Simulation summary

wurtzite GaN (P63mc), Li on Ga's site next to Si on Ga's site, charge +1, spin 1, about C1 symmetry, nucleus: Ga with 4 N at 1.92 to 1.98 Å, 1.94 Å from the atom with the most spin; r2SCAN on HSE06 geometries (remark: the isotropic part lacks core polarization; in a test radical the isotropic part was over 25% off the all-electron value); isotropic ⁶⁹Ga hyperfine coupling a -52.0 MHz; axial ⁶⁹Ga hyperfine coupling b (A∥ = a + 2b) 0.59 MHz